Computed values

Compound	Space group	System	Theory	Result
Sn3Ge3SeS2Te3	Cm	(010) surface, 6.2 Å film	DFT-PBEsol	electron affinity 4.08 eV
Ga3AsP2	Cmc21	-	DFT-PBEsol	lattice constant a 11.64 Å; lattice constant b 6.724 Å; lattice constant c 6.398 Å; density 4.589 g/cm³; mean distance to the nearest neighbour 2.367 Å; mean distance from Ga to its 4 nearest neighbours 2.385 Å